With DFT-r2SCAN, we obtain for As2 Ga3 In1 Sb2 (R3m) ((11-20)-plane biaxial strain: +3%) a minimum optical phonon frequency ω_min at the Γ point (imaginary modes negative) of 34.99 1/cm.
With CHGNet 0.3.0+D3(BJ) (machine-learned potential), we obtain for Cd3 S1 Se3 Te1 Zn2 (Cm) (uniaxial [010] strain of +2%, laterally clamped) a minimum optical phonon frequency ω_min at the Γ point (imaginary modes negative) of 22.87 1/cm.
With vdW-DF2, we obtain for hafnium disulfide (HfS2) (R-3m) (at 1.5 gigapascals) a minimum optical phonon frequency ω_min at the Γ point (imaginary modes negative) of 125.1 1/cm.
With PBE0, we obtain for Ca4 O1 S3 (Pmn21) a minimum optical phonon frequency ω_min at the Γ point (imaginary modes negative) of 48.03 1/cm.
With DFT-PBEsol, we obtain for La3 S6 Y1 (P3m1) ((11-20)-plane biaxial strain: -0.5%) a minimum optical phonon frequency ω_min at the Γ point (imaginary modes negative) of 59.06 1/cm, an average ε_∞ of 7.445 and a directionally averaged long-wavelength refractive index of 2.728.
Calculations on Hf1 Ta2 (P6/mmm) with DFT-HSE06 yield a minimum optical phonon frequency ω_min at the Γ point (imaginary modes negative) of -46.47 1/cm.
With HSEsol, we obtain for Ag1 Al2 Li1 Se4 (I-4) a minimum optical phonon frequency ω_min at the Γ point (imaginary modes negative) of 49.83 1/cm.
With MACE-MPA-0 (machine-learned potential), we obtain for Ca2 F1 P1 (Pmmn) a minimum optical phonon frequency ω_min at the Γ point (imaginary modes negative) of 90.91 1/cm.
Calculations on Al3 As1 Ga2 P4 (Imm2) (at 8 gigapascals) with GFN1-xTB (tight binding) yield a minimum optical phonon frequency ω_min at the Γ point (imaginary modes negative) of 52.79 1/cm.
With r²SCAN+D3(BJ), we obtain for Sr2Ca2IBr7 (Cm) a minimum optical phonon frequency ω_min at the Γ point (imaginary modes negative) of 29.11 1/cm.
With DFT-PBEsol, we obtain for Co1 Eu1 Fe1 P2 (I-4m2) a minimum optical phonon frequency ω_min at the Γ point (imaginary modes negative) of 121.6 1/cm.
With DFT-r2SCAN, we obtain for Y3As2Bi (P-3m1) (-0.8% biaxial strain in the (0001) plane) a minimum optical phonon frequency ω_min at the Γ point (imaginary modes negative) of 83.35 1/cm.